Task: estimate the HSE06 result for erbium-doped ZrO$_2$ in the polar Pca2_1 phase, Er on 18.8% of cation sites with compensating V_O on 4.69% of O sites (fully relaxed Zr$_{26}$Er$_6$O$_{61}$ supercell, one special quasi-random structure) (remark: the polar phase is strongly distorted; a more distorted form of the stress-free polar phase is lower; linear only in small fields).
Answer: tr(ε^S)/3 (static, relative) 27.4, static dielectric tensor component ε$_{11}$ at fixed strain, with 1 along the long axis a 22.2, ε$_b$ at fixed strain (static) 26.1 and static dielectric constant parallel to the polarization axis c at constant strain 33.9

Q: What does r2SCAN+rVV10 give for the reaction O-H* + Hf(NMe2)4 → O-Hf(NMe2)3* + HNMe2 (Hf(NMe2)4 = tetrakis(dimethylamido)hafnium) at a full inhibitor layer of methanesulfonic acid (bound by MeSO3H + OH* → CH3SO3* + H2O; 4.2 per nm²) on amorphous HfO2 with 6.7 OH per nm² (1.19 nm² cell) (remark: not checked against measurements; a surface atom is drawn up, over an unknown barrier; one patch of a glass that a learned potential made; other bonds change too)?
A: The reaction energy before product desorption, relative to the separated reactants is -1.24 eV and the overall reaction energy, separated reactants to separated products is -0.41 eV.